W(110) (clean surface), surface W atom (bonded to H and 10 W, and to C and Al of the adsorbate; 0.1 Å above the adsorbate-free surface's top heavy atom) beside intact adsorbed AlEt3, surface concentration Γ = 0.88 nm⁻² / RPBE ΔSCF on r²SCAN+rVV10 geometries (remark: its lab check passed, but had no case like this; at best metastable, as a reacted form is lower) / binding energy of the W 4f7/2 photoemission line (zero at the Fermi level, calibrated using one measured line): 31.25 eV / XPS chemical shift of W 4f7/2 from the substrate component: -0.14 eV